First-principles data

- pristine rhodium (111) substrate, surface Rh atom (bonded to H and 9 Rh; level with the adsorbate-free surface's top heavy atom; one of 4 alike) beside reacted H2 (split into 2 × H (on Rh)), surface concentration Γ = 1.01 nm⁻²: RPBE ΔSCF on r2SCAN+rVV10 geometries (remark: other products may be lower) Fermi-referenced Rh 3d5/2 XPS binding energy calibrated to a single measured peak 306.77 eV, XPS chemical shift of Rh 3d5/2 from the substrate component -0.45 eV